{"formula": "Al₃In₂Sc₂N₇", "sg": "#160", "xc": "DFT (LDA)", "remark": "doubtful: it includes the strain energy of another functional's geometry", "formation enthalpy [eV/atom]": -1.28}
{"formula": "Al₆ScC₂Te₂", "sg": "#6", "xc": "DFT (r2SCAN)", "remark": "doubtful: it includes the strain energy of another functional's geometry", "formation enthalpy [eV/atom]": -0.04}
{"formula": "CuRb₂SbBr₆", "sg": "#164", "xc": "DFT-PBEsol", "formation enthalpy [eV/atom]": -1.12}
{"formula": "marcasite FeS2", "sg": "Pnnm", "xc": "SevenNet-0 (machine-learned potential)", "formation enthalpy [eV/atom]": -0.53, "measured": "formation enthalpy -169.4 kJ/mol (marcasite, 298 K)"}
{"formula": "Co₂TbKF₈", "sg": "#97", "xc": "PBE+U", "formation enthalpy [eV/atom]": -3.14}
{"formula": "Cd₂SSe", "sg": "#38", "xc": "SevenNet-l3i5 (machine-learned potential)", "remark": "doubtful: it includes the strain energy of another functional's geometry", "formation enthalpy [eV/atom]": -0.41}
{"formula": "PbWS₂Se₂", "sg": "#156", "xc": "PET-MAD-S 1.6 (machine-learned potential)", "remark": "doubtful: it includes the strain energy of another functional's geometry", "formation enthalpy [eV/atom]": -0.16}
{"formula": "NbTiN₂", "sg": "#187", "xc": "RPBE", "remark": "doubtful: it includes the strain energy of another functional's geometry", "formation enthalpy [eV/atom]": -1.20}
{"formula": "Co₉WTaTi", "sg": "#99", "xc": "SevenNet-0 (machine-learned potential)", "formation enthalpy [eV/atom]": -0.19}
{"formula": "Cu₂SiPAs", "sg": "#99", "xc": "PET-OMat-S (machine-learned potential)", "formation enthalpy [eV/atom]": 0.20}
{"formula": "MnAg₂O₃", "sg": "#36", "xc": "PBE+U", "formation enthalpy [eV/atom]": -0.87}
{"formula": "hexagonal GaTe", "sg": "P63/mmc", "xc": "DFT (LDA)", "formation enthalpy [eV/atom]": -0.31, "measured": "GaTe (C2/m): formation enthalpy -78.8 kJ/mol (298 K, calorimetry)"}
{"formula": "Ga3PAs2", "sg": "I-4m2", "xc": "PET-OMat-S (machine-learned potential)", "formation enthalpy [eV/atom]": -0.35}
{"formula": "HfSi₂", "sg": "#225", "xc": "DFT (r2SCAN)", "formation enthalpy [eV/atom]": 0.29}
{"formula": "Ga₄InAsSb₄", "sg": "#160", "xc": "DFT-PBEsol", "formation enthalpy [eV/atom]": -0.11}
{"formula": "NiIr₂RuSi₈", "sg": "#8", "xc": "WC", "remark": "doubtful: it includes the strain energy of another functional's geometry", "formation enthalpy [eV/atom]": -0.45}
{"formula": "InSb₃Te₆", "sg": "#160", "xc": "PBE+D3(BJ)", "formation enthalpy [eV/atom]": -0.16}
{"formula": "Sr3In3Si2TaO14", "sg": "P321", "xc": "DFT-PBEsol", "formation enthalpy [eV/atom]": -2.58}
{"formula": "NiCoNa₂O₄", "sg": "#164", "xc": "DFT-PBEsol", "formation enthalpy [eV/atom]": -1.28}
{"formula": "Ge2SbAuTe5", "sg": "P3m1", "xc": "SCAN", "remark": "doubtful: it includes the strain energy of another functional's geometry", "formation enthalpy [eV/atom]": -0.04}
{"formula": "ZrSiO₄", "sg": "#115", "xc": "LAK", "remark": "doubtful: it includes the strain energy of another functional's geometry", "formation enthalpy [eV/atom]": -2.78, "measured": "ZrSiO4 (zircon, I41/amd): formation enthalpy -2023.8 kJ/mol (298 K)"}
{"formula": "Co₂HfSc", "sg": "#221", "xc": "PET-OMat-S (machine-learned potential)", "formation enthalpy [eV/atom]": -0.41}
{"formula": "Fe₂BiTiO₆", "sg": "#146", "xc": "DFT (r2SCAN)", "remark": "doubtful: it includes the strain energy of another functional's geometry", "formation enthalpy [eV/atom]": -1.97}
{"formula": "PbCd₂Se₃", "sg": "#119", "xc": "PET-OMAD-S (machine-learned potential)", "formation enthalpy [eV/atom]": -0.45}
{"formula": "CuAg₃I₄", "sg": "#166", "xc": "DFT (r2SCAN)", "remark": "doubtful: it includes the strain energy of another functional's geometry", "formation enthalpy [eV/atom]": -0.30}
{"formula": "BiLiCs₂Br₆", "sg": "#123", "xc": "DFT-PBE", "formation enthalpy [eV/atom]": -1.55}
{"formula": "ZnSrO₂", "sg": "#62", "xc": "PBE+D4", "remark": "doubtful: it includes the strain energy of another functional's geometry", "formation enthalpy [eV/atom]": -2.17}
{"formula": "MoZr₂N₃", "sg": "#71", "xc": "DFT-PBEsol", "formation enthalpy [eV/atom]": -1.43}
{"formula": "Au₄Co", "sg": "#2", "xc": "DFT-PBEsol", "formation enthalpy [eV/atom]": 0.16}
{"formula": "SnMn₅Lu", "sg": "#62", "xc": "DFT-PBE", "formation enthalpy [eV/atom]": -0.03}
{"formula": "HfWSe5", "sg": "I4mm", "xc": "DFT-PBE", "formation enthalpy [eV/atom]": -0.23}
{"formula": "Zn₃P₂", "sg": "#164", "xc": "PBEsol+D3(BJ)", "remark": "doubtful: it includes the strain energy of another functional's geometry", "formation enthalpy [eV/atom]": -0.04, "measured": "Zn3P2 (P42/nmc): formation enthalpy -159.1 kJ/mol (298 K)"}